Crystal & Space group & Functional & Remark & Result \\
\hline
Mg$_{2}$Cd$_{2}$HgS$_{5}$ & Imm2, #44 & DFT (r2SCAN) & - & minimum optical phonon frequency ω$_{min}$ at the Γ point (imaginary modes negative) 29.11 cm⁻¹; mean electronic dielectric constant ε$_{∞}$ 5.087; long-wavelength refractive index n$_{∞}$ averaged over polarisation directions 2.255 \\
Zr$_{3}$TiP$_{2}$Te$_{4}$ & Pm, #6 & MACE-MPA-0 (machine-learned potential) & doubtful: it includes the strain energy of another functional's geometry & heat of formation -1.09 eV per atom \\